DFT results

amorphous Se$_{0.77}$Si$_{0.14}$Ge$_{0.09}$ was studied in a learned potential, where its mass density equals 3.602 g/cm3, its number density n equals 30.432 atoms/nm³ and its average coordination number equals 2.462.